{"formula": "ordered In0.5Ga0.5Sb", "sg": "P3m1, trigonal", "case": "P = 1.5 GPa", "xc": "PET-OMAD-S (machine-learned potential)", "volume per atom [Å³ per atom]": 30.5}